Simulation summary

DFT (PBE) run on CuAu-ordered Ga2AsP [P-4m2], +3% biaxial strain in the (001) plane finished: computed minimum direct band gap = 0.393 eV; vs measured: GaP0.5As0.5 (alloy, F-43m): smallest direct gap = 2.04 eV (polycrystal, 1e+17 carriers per cm³, 300 K, electroreflectance)
vdW-DF-C09 run on BAl5As6 [Pmm2] finished: hole effective mass (harmonic mean over directions) = 0.221 m₀
DFT (PBE) run on orthorhombic La2FeNiGa4 [Amm2] finished: electronic density of states near the Fermi level (within about 0.2 eV) = 0.732 states/eV per atom, spin polarisation in the vicinity of the Fermi level = -7.29 %, maximum local spin moment = 2.020 μB
PET-MAD-S 1.6+D3(BJ) (machine-learned potential) run on Rb4PtPdF12 [R-3m] finished: V/N = 16.8 Å3/atom
DFT (PBE) run on tetragonal WReO6 [P4/mmm] finished: crystal density = 6.975 g/cm³, average nearest-neighbor distance ⟨dNN⟩ = 1.897 Å, lattice parameter a = 5.395 Å, unit-cell parameter c = 3.812 Å, average distance from the Re site to its 5 nearest neighbors = 1.895 Å
PBE+D3(BJ) run on rhombohedral antimony telluride (Sb2Te3) [R-3m], under 3 GPa pressure finished: relative volume variation = -5.719 %
rSCAN run on hexagonal Nb4VC2N3 [P-6m2] finished: V/N = 10.8 Å3/atom
DFT (PBE) run on orthorhombic ordered Hf0.25Zr0.25Ti0.5N [Cmmm], biaxial ε∥ = +3%, (001) plane finished: electronic density of states near the Fermi level (within about 0.2 eV) = 0.470 states/eV per atom, energy difference ΔE with respect to the unstrained lattice = 30.19 meV atom⁻¹, average in-plane normal stress (+ tensile, − compressive) = 14.27 GPa
r2SCAN meta-GGA run on zircon-type ZrSiO4 finished: hole effective mass (harmonic mean over directions) = 2.394 m₀
LAK run on tetragonal BaNbO2S [P4/mmm] finished: V/N = 17.9 Å3/atom
HSE06 hybrid DFT run on Ge3S2Te3Se, sheet (remark: doubtful: this k-mesh is coarse for a metal) finished: work function φ = 5.00 eV
DFT (PBEsol) run on monoclinic ordered Sc0.25Ga0.25Al0.5N [Pm] finished: frequency of the lowest Γ-point optical mode (negative values denote imaginary frequencies) = 144.0 cm⁻¹, mean electronic dielectric constant ε∞ = 5.577, n_avg (long-wavelength limit, mean over directions) = 2.362
DFT (PBE) run on monoclinic Ni6Si4P [P21/m] finished: E_form = -0.47 eV/atom
DFT (PBE) run on orthorhombic ordered NiGe0.5Si0.5 [Pmc21], biaxial ε∥ = +1.5%, (001) plane (remark: doubtful: it includes the strain energy of another functional's geometry) finished: energy difference ΔE with respect to the unstrained lattice = -4.551 meV atom⁻¹
MACE-MPA-0+D3(BJ) (machine-learned potential) run on trigonal Mg2AsCl [P3m1] finished: bulk modulus B0 = 51 GPa
PET-OMat-S (machine-learned potential) run on tetragonal Ca2TiMnO6 [P4/mmm] (remark: not the ground state) finished: bulk modulus B0 = 156 GPa